DFT results

According to LAK on r2SCAN geometries, a Ga atom (neighbours O at 1.77, 1.83 and 1.88 Å; nearest metal In at 2.85 Å; 2.5 Å from the defect) at an O vacancy holding one H (charge 0; as H on metal; the missing O was bonded to 1 In, 1 Ga and 2 Zn; nearest metals Zn at 2.0 Å, Zn at 2.0 Å, Ga at 2.5 Å, In at 2.6 Å and Ga at 3.3 Å) in amorphous InGaZnO4 (remark: a learned potential made the glass; this form is never the stable one in HSE06) has a s-orbital spin population in the atom's PAW sphere of 0.022 electrons, a spin-up minus spin-down p occupancy of the atom's PAW sphere of 0.047 electrons and an on-site d spin population (PAW sphere) of 0.018 electrons.
According to r2SCAN meta-GGA, an In atom (neighbours O at 2.06, 2.13, 2.15 and 2.23 Å; H at 1.93 Å; nearest metal Zn at 3.03 Å; 1.93 Å from the defect) at an O vacancy holding one H (charge 0; as H on metal; the missing O was bonded to 2 In and 2 Zn; nearest metals In at 2.0 Å, Zn at 2.1 Å, In at 2.2 Å, Zn at 2.2 Å and Zn at 3.5 Å) in amorphous In-Ga-Zn-O (In:Ga:Zn = 1:1:2) (remark: a learned potential made the glass; this form is never the stable one in HSE06) has a s-orbital spin population in the atom's PAW sphere of 0.008 electrons, a spin-up minus spin-down p occupancy of the atom's PAW sphere of 0.009 electrons and an on-site d spin population (PAW sphere) of 0.004 electrons.
According to LAK on r2SCAN geometries, an In atom (neighbours O at 2.15, 2.18, 2.20, 2.21, 2.38 and 2.40 Å; nearest metal Ga at 3.11 Å; 4.97 Å from the defect) at an O vacancy with one H 2.6 Å away (charge 0; as H on metal; the missing O was bonded to 2 In and 1 Ga; the metals nearest to the vacant site are Ga at 1.9 Å, In at 2.3 Å, In at 2.3 Å, Ga at 3.0 Å and In at 3.4 Å) in a-In-Ga-O (cation ratio In:Ga = 3:1) (remark: a learned potential made the glass; this form is never the stable one in HSE06) has a s-orbital spin population in the atom's PAW sphere of 0.001 electrons, a spin-up minus spin-down p occupancy of the atom's PAW sphere of 0.000 electrons and an on-site d spin population (PAW sphere) of 0.000 electrons.
At the r2SCAN meta-GGA level, a Zn atom (neighbours O at 1.87, 2.00 and 2.03 Å; nearest metal Zn at 2.75 Å; 1.94 Å from the defect) with the most spin in its sphere at an O vacancy with one H 2.7 Å away (charge 0; as H on metal; the missing O was bonded to 1 In and 3 Zn; the metals nearest to the vacant site are Zn at 1.8 Å, Zn at 1.9 Å, Zn at 1.9 Å, In at 2.6 Å and In at 2.9 Å) in a-In-Zn-O (cation ratio In:Zn = 1:2) (remark: a learned potential made the glass; it may ionize in a larger cell; this form is never the stable one in HSE06) shows a s-orbital spin population in the atom's PAW sphere of 0.065 electrons, a spin-up minus spin-down p occupancy of the atom's PAW sphere of 0.060 electrons and an on-site d spin population (PAW sphere) of 0.001 electrons.
At the HSE06 on r2SCAN geometries level, a Zn atom (neighbours O at 1.89 and 1.90 Å; nearest metal Zn at 2.63 Å; 1.75 Å from the defect) with the most spin in its sphere at an O vacancy with one H 4.0 Å away (charge 0; as H on metal; the missing O was bonded to 1 Ga and 3 Zn; the metals nearest to the vacant site are Zn at 1.6 Å, Zn at 1.7 Å, Zn at 1.8 Å, Zn at 3.5 Å and Zn at 3.5 Å) in amorphous In-Ga-Zn-O (In:Ga:Zn = 1:3:6) (remark: a learned potential made the glass; this form is never the stable one in HSE06) shows a s-orbital spin population in the atom's PAW sphere of 0.107 electrons, a spin-up minus spin-down p occupancy of the atom's PAW sphere of 0.073 electrons and an on-site d spin population (PAW sphere) of 0.005 electrons.
According to r2SCAN meta-GGA, an O atom (neighbours Ga at 1.86 Å (which has 4 O), Ga at 1.89 Å (3 O), Zn at 1.98 Å (4 O); 3.79 Å from the defect) at an O vacancy holding one H (charge 0; as H on metal; the missing O was bonded to 2 Ga and 1 Zn; nearest metals Ga at 1.8 Å, Ga at 1.9 Å, Zn at 3.3 Å, Ga at 3.3 Å and Ga at 3.3 Å) in amorphous Ga-Zn oxide (Ga:Zn = 2:1) (remark: a learned potential made the glass; the structure isn't a minimum in HSE06; it may ionize in a larger cell; this form is never the stable one in HSE06) has a s-orbital spin population in the atom's PAW sphere of 0.010 electrons and a spin-up minus spin-down p occupancy of the atom's PAW sphere of 0.053 electrons.
At the HSE06 on r2SCAN geometries level, a Ga atom (neighbours O at 1.83, 1.84, 1.88 and 1.89 Å; nearest metal Zn at 2.89 Å; 4.05 Å from the defect) at an O vacancy holding one H (charge 0; as H on metal; the missing O was bonded to 1 In and 2 Ga; nearest metals Ga at 1.7 Å, In at 2.2 Å, Ga at 2.8 Å, Ga at 2.8 Å and Ga at 3.3 Å) in amorphous In-Ga-Zn-O (In:Ga:Zn = 1:3:2) (remark: a learned potential made the glass; this form is never the stable one in HSE06) shows a s-orbital spin population in the atom's PAW sphere of 0.004 electrons, a spin-up minus spin-down p occupancy of the atom's PAW sphere of 0.004 electrons and an on-site d spin population (PAW sphere) of 0.001 electrons.
At the HSE06 on r2SCAN geometries level, a Zn atom (neighbours O at 1.87, 1.93 and 1.95 Å; nearest metal Zn at 2.69 Å; 4.74 Å from the defect) at an O vacancy holding one H (charge 0; as H on metal; the missing O was bonded to 1 In and 2 Zn; nearest metals Zn at 1.8 Å, Zn at 1.9 Å, In at 2.7 Å, Zn at 3.2 Å and Zn at 3.7 Å) in a-In-Zn-O (cation ratio In:Zn = 1:1) (remark: a learned potential made the glass; this form is never the stable one in HSE06) shows a s-orbital spin population in the atom's PAW sphere of 0.002 electrons, a spin-up minus spin-down p occupancy of the atom's PAW sphere of 0.016 electrons and an on-site d spin population (PAW sphere) of 0.017 electrons.
At the LAK on r2SCAN geometries level, an In atom (neighbours O at 2.07, 2.10, 2.12 and 2.20 Å; nearest metal In at 3.13 Å; 2.05 Å from the defect) with the most spin in its sphere at an O vacancy with one H 3.6 Å away (charge 0; as H on metal; the missing O was bonded to 1 In, 1 Ga and 1 Zn; the metals nearest to the vacant site are In at 1.9 Å, In at 2.0 Å, In at 2.1 Å, In at 3.3 Å and In at 3.8 Å) in amorphous In-Ga-Zn-O (In:Ga:Zn = 2:1:2) (remark: a learned potential made the glass; this form is never the stable one in HSE06) shows a s-orbital spin population in the atom's PAW sphere of 0.064 electrons, a spin-up minus spin-down p occupancy of the atom's PAW sphere of 0.044 electrons and an on-site d spin population (PAW sphere) of 0.007 electrons.
According to LAK on r2SCAN geometries, an In atom (neighbours O at 2.14, 2.16, 2.20, 2.21, 2.26 and 2.27 Å; nearest metal In at 3.04 Å; 3.78 Å from the defect) at an O vacancy holding one H (charge 0; as H on metal; the missing O was bonded to 3 In; nearest metals In at 2.0 Å, In at 2.1 Å, In at 2.1 Å, Ga at 3.5 Å and In at 3.8 Å) in amorphous In-Ga-Zn oxide (In:Ga:Zn = 3:1:1) (remark: a learned potential made the glass; it may ionize in a larger cell; this form is never the stable one in HSE06) has a s-orbital spin population in the atom's PAW sphere of 0.003 electrons, a spin-up minus spin-down p occupancy of the atom's PAW sphere of 0.001 electrons and an on-site d spin population (PAW sphere) of 0.001 electrons.
According to LAK on r2SCAN geometries, an In atom (neighbours O at 2.05, 2.07, 2.25, 2.33, 2.42 and 2.45 Å; nearest metal Ga at 3.09 Å; 3.94 Å from the defect) at an O vacancy (charge +1; the missing O was bonded to 2 In and 1 Ga; nearest metals Ga at 1.8 Å, In at 2.1 Å, In at 2.3 Å, In at 3.2 Å and Ga at 3.3 Å) in a-In-Ga-O (cation ratio In:Ga = 2:1) (remark: a learned potential made the glass; the structure isn't a minimum in HSE06; it may ionize in a larger cell; this form is never the stable one in HSE06) has a s-orbital spin population in the atom's PAW sphere of 0.005 electrons, a spin-up minus spin-down p occupancy of the atom's PAW sphere of -0.001 electrons and an on-site d spin population (PAW sphere) of 0.000 electrons.
At the HSE06 on r2SCAN geometries level, an In atom (neighbours O at 2.05, 2.05 and 2.14 Å; nearest metal Zn at 3.34 Å; 1.96 Å from the defect) with the most spin in its sphere at an O vacancy with one H 2.7 Å away (charge 0; as H on metal; the missing O was bonded to 2 In and 2 Zn; the metals nearest to the vacant site are In at 2.0 Å, Zn at 2.0 Å, In at 2.2 Å, Zn at 2.7 Å and Ga at 3.6 Å) in amorphous In-Ga-Zn-O (In:Ga:Zn = 5:1:6) (remark: a learned potential made the glass; this form is never the stable one in HSE06) shows a s-orbital spin population in the atom's PAW sphere of 0.172 electrons, a spin-up minus spin-down p occupancy of the atom's PAW sphere of 0.115 electrons and an on-site d spin population (PAW sphere) of 0.000 electrons.
At the HSE06 on r2SCAN geometries level, an O atom (neighbours Ga at 1.83 Å (which has 4 O), Ga at 1.86 Å (3 O), Ga at 1.89 Å (4 O); 4.01 Å from the defect) at an O vacancy holding one H (charge 0; as H on metal; the missing O was bonded to 1 In, 1 Ga and 1 Zn; nearest metals Zn at 2.3 Å, Ga at 2.4 Å, In at 2.6 Å, Ga at 2.9 Å and Zn at 3.1 Å) in amorphous In-Ga-Zn-O (In:Ga:Zn = 1:4:1) (remark: a learned potential made the glass; this form is never the stable one in HSE06) shows a s-orbital spin population in the atom's PAW sphere of 0.007 electrons and a spin-up minus spin-down p occupancy of the atom's PAW sphere of 0.063 electrons.
According to LAK on r2SCAN geometries, an H atom (neighbours Ga at 1.68 Å (which has 4 O), Zn at 1.76 Å (4 O); nearest O at 2.43 and 2.51 Å) at an O vacancy with one H 2.3 Å away (charge 0; as H on metal; the missing O was bonded to 3 Ga; the metals nearest to the vacant site are Ga at 1.8 Å, Ga at 2.0 Å, Ga at 2.2 Å, Ga at 3.1 Å and Zn at 3.4 Å) in a-Ga-Zn-O (cation ratio Ga:Zn = 5:1) (remark: a learned potential made the glass; this form is never the stable one in HSE06) has a s-orbital spin population in the atom's PAW sphere of 0.013 electrons.
At the HSE06 on r2SCAN geometries level, a Zn atom (neighbours O at 1.95, 1.96 and 1.98 Å; nearest metal Zn at 2.70 Å; 2.43 Å from the defect) at an O vacancy holding one H (charge 0; as H on metal; the missing O was bonded to 4 Zn; nearest metals Zn at 1.8 Å, Zn at 1.9 Å, Zn at 2.1 Å, Zn at 2.4 Å and Zn at 3.6 Å) in a-Ga-Zn-O (cation ratio Ga:Zn = 1:5) (remark: a learned potential made the glass; this form is never the stable one in HSE06) shows a s-orbital spin population in the atom's PAW sphere of 0.033 electrons, a spin-up minus spin-down p occupancy of the atom's PAW sphere of 0.038 electrons and an on-site d spin population (PAW sphere) of 0.017 electrons.
According to HSE06 on r2SCAN geometries, an O atom (neighbours Zn at 1.96 Å (which has 4 O), In at 2.06 Å (3 O), In at 2.06 Å (4 O); 4.24 Å from the defect) at an O vacancy holding one H (charge 0; as H on metal; the missing O was bonded to 1 Ga and 2 Zn; nearest metals Ga at 1.9 Å, Zn at 2.0 Å, Zn at 2.3 Å, In at 2.8 Å and Zn at 3.5 Å) in amorphous In-Ga-Zn-O (In:Ga:Zn = 1:1:4) (remark: a learned potential made the glass; it may ionize in a larger cell; this form is never the stable one in HSE06) has a s-orbital spin population in the atom's PAW sphere of 0.008 electrons and a spin-up minus spin-down p occupancy of the atom's PAW sphere of 0.096 electrons.
At the HSE06 on r2SCAN geometries level, an H atom (neighbours Ga at 1.66 Å (which has 3 O), Ga at 1.83 Å (3 O); nearest O at 2.61 and 2.65 Å) at an O vacancy holding one H (charge 0; as H on metal; the missing O was bonded to 3 Ga; nearest metals Ga at 1.6 Å, Ga at 2.0 Å, Ga at 2.1 Å, Zn at 3.2 Å and Zn at 3.3 Å) in a-Ga-Zn-O (cation ratio Ga:Zn = 1:1) (remark: a learned potential made the glass; it may ionize in a larger cell; this form is never the stable one in HSE06) shows a s-orbital spin population in the atom's PAW sphere of 0.029 electrons.
At the r2SCAN meta-GGA level, a Zn atom (neighbours O at 1.92, 2.00, 2.01 and 2.05 Å; nearest metal Ga at 2.99 Å; 2.05 Å from the defect) at an O vacancy with one H 3.4 Å away (charge 0; as H on metal; the missing O was bonded to 1 Ga and 3 Zn; the metals nearest to the vacant site are Zn at 1.7 Å, Ga at 1.8 Å, Zn at 2.0 Å, In at 3.2 Å and Ga at 3.5 Å) in amorphous In-Ga-Zn-O (In:Ga:Zn = 3:2:1) (remark: a learned potential made the glass; this form is never the stable one in HSE06) shows a s-orbital spin population in the atom's PAW sphere of -0.002 electrons, a spin-up minus spin-down p occupancy of the atom's PAW sphere of -0.001 electrons and an on-site d spin population (PAW sphere) of 0.006 electrons.
According to r2SCAN meta-GGA, an O atom (neighbours Ga at 1.84 Å (which has 3 O), Ga at 1.86 Å (4 O), Zn at 2.05 Å (5 O); 2.75 Å from the defect) at an O vacancy holding one H (charge 0; as H on metal; the missing O was bonded to 2 Ga and 1 Zn; nearest metals Ga at 1.7 Å, Ga at 1.9 Å, Zn at 2.6 Å, Ga at 3.0 Å and Ga at 3.2 Å) in amorphous In-Ga-Zn oxide (In:Ga:Zn = 1:2:1) (remark: a learned potential made the glass; it may ionize in a larger cell; this form is never the stable one in HSE06) has a s-orbital spin population in the atom's PAW sphere of 0.004 electrons and a spin-up minus spin-down p occupancy of the atom's PAW sphere of 0.049 electrons.
According to LAK on r2SCAN geometries, an In atom (neighbours O at 2.09, 2.16 and 2.17 Å; nearest metal Zn at 3.15 Å; 2.15 Å from the defect) with the most spin in its sphere at an O vacancy with one H 3.0 Å away (charge 0; as H on metal; the missing O was bonded to 2 Ga and 1 Zn; the metals nearest to the vacant site are Zn at 2.1 Å, In at 2.1 Å, In at 2.5 Å, Ga at 3.2 Å and Ga at 3.6 Å) in amorphous In-Ga-Zn-O (In:Ga:Zn = 2:3:1) (remark: a learned potential made the glass; this form is never the stable one in HSE06) has a s-orbital spin population in the atom's PAW sphere of 0.195 electrons, a spin-up minus spin-down p occupancy of the atom's PAW sphere of 0.089 electrons and an on-site d spin population (PAW sphere) of -0.008 electrons.
At the HSE06 on r2SCAN geometries level, an H atom (neighbours Zn at 1.61 Å (which has 3 O), Zn at 1.66 Å (2 O); nearest O at 2.56 and 2.63 Å) at an O vacancy holding one H (charge 0; as H on metal; the missing O was bonded to 1 In and 3 Zn; nearest metals Zn at 1.6 Å, In at 2.1 Å, Zn at 2.1 Å, Zn at 2.1 Å and Zn at 3.1 Å) in amorphous In-Zn oxide (In:Zn = 1:3) (remark: a learned potential made the glass; it may ionize in a larger cell; this form is never the stable one in HSE06) shows a s-orbital spin population in the atom's PAW sphere of 0.039 electrons.
At the HSE06 on r2SCAN geometries level, an O atom (neighbours Ga at 1.96 Å (which has 5 O), Ga at 1.99 Å (4 O), In at 2.31 Å (6 O), In at 2.41 Å (7 O); 2.33 Å from the defect) at an O vacancy with one H 3.1 Å away (charge 0; as H on metal; the missing O was bonded to 1 In and 2 Ga; the metals nearest to the vacant site are Ga at 1.9 Å, Ga at 2.2 Å, In at 2.2 Å, Ga at 2.6 Å and Ga at 3.5 Å) in a-In-Ga-O (cation ratio In:Ga = 1:1) (remark: a learned potential made the glass; it may ionize in a larger cell; this form is never the stable one in HSE06) shows a s-orbital spin population in the atom's PAW sphere of 0.005 electrons and a spin-up minus spin-down p occupancy of the atom's PAW sphere of 0.046 electrons.
According to r2SCAN meta-GGA, an In atom (neighbours O at 2.02, 2.09, 2.24 and 2.28 Å; nearest metal Zn at 3.17 Å; 1.91 Å from the defect) at an O vacancy with one H 2.3 Å away (charge 0; as H on metal; the missing O was bonded to 3 In and 1 Zn; the metals nearest to the vacant site are In at 1.9 Å, In at 2.0 Å, In at 2.7 Å, Zn at 2.7 Å and In at 3.4 Å) in amorphous In-Ga-Zn oxide (In:Ga:Zn = 5:1:3) (remark: a learned potential made the glass; the structure isn't a minimum in HSE06; this form is never the stable one in HSE06) has a s-orbital spin population in the atom's PAW sphere of 0.041 electrons, a spin-up minus spin-down p occupancy of the atom's PAW sphere of 0.050 electrons and an on-site d spin population (PAW sphere) of 0.015 electrons.
At the HSE06 on r2SCAN geometries level, an H atom (neighbours Ga at 1.70 Å (which has 5 O), Ga at 1.76 Å (4 O); nearest O at 2.37 and 2.40 Å) at an O vacancy holding one H (charge 0; as H on metal; the missing O was bonded to 4 Ga; nearest metals Ga at 1.7 Å, Ga at 2.0 Å, Ga at 2.1 Å, Ga at 2.1 Å and Ga at 3.3 Å) in a-In-Ga-O (cation ratio In:Ga = 1:2) (remark: a learned potential made the glass; this form is never the stable one in HSE06) shows a s-orbital spin population in the atom's PAW sphere of 0.002 electrons.
At the r2SCAN meta-GGA level, an H atom (neighbours Zn at 1.75 Å (which has 3 O), In at 2.20 Å (4 O); nearest O at 2.38 and 2.74 Å) at interstitial H (charge 0; as H on metal; nearest metals Zn at 1.8 Å, In at 2.2 Å, In at 2.8 Å, In at 3.0 Å and Zn at 3.1 Å) in a-In-Zn-O (cation ratio In:Zn = 5:1) (remark: a learned potential made the glass; the structure isn't a minimum in HSE06; this form is never the stable one in HSE06) shows a s-orbital spin population in the atom's PAW sphere of 0.190 electrons.
At the HSE06 on r2SCAN geometries level, an O atom (neighbours Ga at 1.84 Å (which has 3 O), Ga at 1.94 Å (5 O), Zn at 2.12 Å (4 O); 2.99 Å from the defect) at an O vacancy (charge +1; the missing O was bonded to 3 Ga and 1 Zn; nearest metals Ga at 1.7 Å, Ga at 1.9 Å, Ga at 2.3 Å, Zn at 2.4 Å and Ga at 3.1 Å) in amorphous Ga-Zn oxide (Ga:Zn = 1:2) (remark: a learned potential made the glass; this form is never the stable one in HSE06) shows a s-orbital spin population in the atom's PAW sphere of 0.003 electrons and a spin-up minus spin-down p occupancy of the atom's PAW sphere of 0.052 electrons.
According to LAK on r2SCAN geometries, an O atom (neighbours Ga at 1.89 Å (which has 3 O), Ga at 1.89 Å (4 O), Ga at 1.97 Å (5 O); 2.98 Å from the defect) at an O vacancy holding one H (charge 0; as H on metal; the missing O was bonded to 3 Ga; nearest metals Ga at 1.8 Å, Ga at 2.3 Å, Ga at 2.8 Å, Ga at 3.1 Å and Ga at 3.6 Å) in a-Ga$_{2}$O$_{3}$ (remark: a learned potential made the glass; this form is never the stable one in HSE06) has a s-orbital spin population in the atom's PAW sphere of 0.008 electrons and a spin-up minus spin-down p occupancy of the atom's PAW sphere of 0.073 electrons.
According to r2SCAN meta-GGA, an In atom (neighbours O at 2.05, 2.08, 2.12 and 2.33 Å; nearest metal In at 3.26 Å; 2.1 Å from the defect) with the most spin in its sphere at an O vacancy with one H 3.3 Å away (charge 0; as H on metal; the missing O was bonded to 3 In; the metals nearest to the vacant site are In at 1.6 Å, In at 2.1 Å, In at 2.4 Å, In at 3.1 Å and In at 3.8 Å) in a-In$_{2}$O$_{3}$ (remark: a learned potential made the glass; this form is never the stable one in HSE06) has a s-orbital spin population in the atom's PAW sphere of 0.054 electrons, a spin-up minus spin-down p occupancy of the atom's PAW sphere of 0.057 electrons and an on-site d spin population (PAW sphere) of 0.008 electrons.
According to LAK on r2SCAN geometries, a Zn atom (neighbours O at 1.94, 2.02, 2.06 and 2.10 Å; nearest metal Zn at 2.93 Å; 4.0 Å from the defect) at an O vacancy holding one H (charge 0; as H on metal; the missing O was bonded to 2 In and 2 Zn; nearest metals Zn at 1.8 Å, Zn at 2.1 Å, In at 2.5 Å, In at 2.8 Å and In at 3.1 Å) in a-In-Zn-O (cation ratio In:Zn = 2:1) (remark: a learned potential made the glass; it may ionize in a larger cell; this form is never the stable one in HSE06) has a s-orbital spin population in the atom's PAW sphere of 0.005 electrons, a spin-up minus spin-down p occupancy of the atom's PAW sphere of 0.013 electrons and an on-site d spin population (PAW sphere) of 0.012 electrons.